C3Hf5N3Ti (P3m1, No. 156), O substituting for N (site 2 of 3), 1 in every 9 substituted | HSE | substitution energy: -1.2 eV
enargite-type copper selenophosphate, Fe substituting for Cu (site 2 of 2), 1 in every 12 substituted | HSE | substitution energy: 0.3 eV
rock-salt strontium monoxide (Fm-3m, No. 225), In substituting for Sr, 1 in every 16 substituted | SevenNet-l3i5 (machine-learned potential) | substitution energy: 3.6 eV
IrLa3Pt (C2/m, No. 12), Fe substituting for Pt, 1 in every 6 substituted | r²SCAN | substitution energy: 3.8 eV
In5NAs3Sb (R3m), Si substituting for Sb, 1 in 4 | r2SCAN+SOC (remark: doubtful: it includes the strain energy of another functional's geometry) | substitution energy: 0.7 eV
CaAl2O4 (P21/m), Pb substituting for Al (site 1 of 2), 1 in 8 | LDA (remark: doubtful: it includes the strain energy of another functional's geometry) | substitution energy: 8.2 eV
Ca2MgPd3Sb4 (P-4m2, No. 115), Y substituting for Ca, 1 in every 8 substituted | HSE | substitution energy: -0.4 eV
alpha2-trititanium aluminide, Y substituting for Ti, 1 in every 18 substituted | GGA-PBEsol | substitution energy: 1.3 eV
As5Ga3In3Sb (Pmm2, No. 25), Zn substituting for In (next to 4 As), 1 in every 6 substituted | GGA-PBEsol (remark: doubtful) | substitution energy: 0.3 eV
Sn3Ge3Si2 (Pm), Tl substituting for Sn (next to 2 Ge, 1 Si and 1 Sn), 1 in 12 | LDA (remark: doubtful: it includes the strain energy of another functional's geometry) | substitution energy: 1.1 eV
La3Pd12Ti (P4/mmm, No. 123), Sr substituting for La (site 1 of 2), 1 in every 6 substituted | r²SCAN | substitution energy: 1.5 eV
AlCo6Mo (P-6m2, No. 187), Ni substituting for Co (site 2 of 2), 1 in every 18 substituted | r²SCAN (remark: doubtful) | substitution energy: -0.4 eV
N4Sc4Zr (I4/m, No. 87), Bi substituting for Sc, 1 in every 16 substituted | PET-MAD-S 1.6 (machine-learned potential) | substitution energy: 6.3 eV
CuO2Sr (Cmcm, No. 63), Al substituting for Cu, 1 in every 8 substituted | r2SCAN+rVV10 (remark: doubtful: it includes the strain energy of another functional's geometry) | substitution energy: -3.9 eV
stannite copper zinc tin selenide, As substituting for Cu, 1 in every 10 substituted | r2SCAN+SOC (remark: doubtful) | substitution energy: 2.9 eV
half-Heusler AsHfRh (F-43m, No. 216), Sc substituting for Hf, 1 in every 8 substituted | HSE (remark: doubtful: it includes the strain energy of another functional's geometry) | substitution energy: 0.2 eV
TiMo2Mn (F-43m), V substituting for Mn, 1 in 8 | MACE-MPA-0 (machine-learned potential) | substitution energy: 0.1 eV
Ba3BiHf2O9 (P-3, No. 147), Sr substituting for Ba (site 2 of 2), 1 in every 9 substituted | MACE-MPA-0 (machine-learned potential) | substitution energy: 0.2 eV
AgSe4Zr2 (I41/amd, No. 141), Au substituting for Ag, 1 in every 4 substituted | LDA (remark: doubtful: it includes the strain energy of another functional's geometry) | substitution energy: 0.4 eV
ordered Ga0.5Al0.5P (C2, No. 5), In substituting for Al (site 2 of 3), 1 in every 9 substituted | WC (remark: doubtful: it includes the strain energy of another functional's geometry) | substitution energy: 0.9 eV
BiTeO4 (P1), Pb substituting for Bi (site 3 of 3), 1 in 8 | r²SCAN | substitution energy: 1.3 eV
In3Sc12Zr (P4/mmm, No. 123), Ga substituting for In (site 2 of 2), 1 in every 6 substituted | PET-MAD-S 1.6 (machine-learned potential) | substitution energy: 0.0 eV
zirconium boride (P-3m1, No. 164), Mo substituting for Zr, 1 in every 18 substituted | r2SCAN+D3(BJ)-ATM | substitution energy: 2.6 eV
V3Mn2Fe (P4/mmm), Ni substituting for Mn, 1 in 8 | GGA-PBEsol | substitution energy: 0.9 eV